DFT results

RPBE//rev-vdW-DF2 gives Ru(acac)3* → Ru(acac)2* + acac* on acac-modified Ru(101̄5) (acac coverage 1.2 nm⁻²) (1.69 nm² cell, acac: acetylacetonate) (remark: the barrier may be far too high, as the path may not begin at the reactant's lowest pose; the reactant is unbound in this method, so this means little) a barrier height from the adsorbed reactant to the transition state of 0.10 eV.